Simulation summary

crystal  symmetry  theory  result  observed
1T-RhTe₂  -  r²SCAN+rVV10  calculated density 8.26 g cm⁻³; energy relative to competing phases 37 meV per atom; cohesive energy 4.05 eV per atom; N(EF) 0.53 per eV per atom  density = 8.26 g/cm³ (X-ray density)
orthorhombic KCuCoS₂  Cccm  DFT-PBE  magnetic moment per atom 0.00 μB per atom  -
tetragonal Na₂ZnS₂  I4̄2d  the RPA on the volume (on PBEsol's orbitals)  V0 (RPA) 20.24 Å^3/atom  -
rhombohedral EuCO₃  R32  r²SCAN+U, with Eu²⁺ and U = 5 eV  lowest-lying empty 4f level position calculated with r2SCAN + Hubbard U 12.8 eV; position of the highest occupied 4f level (r2SCAN+U) 2.2 eV  -
GeS2  P42/nmc  HSEsol  computed band gap 2.26 eV  GeS2 (amorphous): optical gap = 3.15 eV
tetragonal TiBe₂C₂  I4/mmm  DFT-r2SCAN  bulk modulus B0 238 GPa  -
cubic Mn₂NiCu  Fm3̄m  DFT-r2SCAN  calculated density 7.54 g cm⁻³; cohesive energy 3.88 eV per atom; N(EF) 0.50 per eV per atom  -
orthorhombic Cs₃Li₂Mn₃Se₆  F222  DFT-r2SCAN  computed band gap 0.00 eV  -